Computed values

PBE0-D3(BJ)/SMD//B3LYP-D4 with 12 explicit outer waters predicts that the acid–base equilibrium [Fe(C₂H₃N₃)(H₂O)₅]²⁺ ⇌ H⁺ + [Fe(C₂H₂N₃)(H₂O)₅]⁺ in aqueous medium (ligand, in any protonation state: 1,2,4-triazole) (remark: the same calculation in ωB97M-V/SMD missed its lab check; the method's mean absolute error on like measurements is 2.2 log units) has a pKa at 25 °C of 7.4.
r2SCAN gives C on O's site next to Hf on Si's site in alpha-quartz SiO2 (P3221) (charge +1, C1 symmetry, local vibrational mode: the only one, mainly a stretch of O-C) (remark: its lab check passed, but had no case like this) a harmonic wavenumber of 1312 cm-1, a harmonic wavenumber (¹³C in place of ¹²C at the defect's C) of 1283 cm-1 and a harmonic wavenumber (¹⁸O in place of ¹⁶O at an O 1.37 Å from the defect's C) of 1290 cm-1.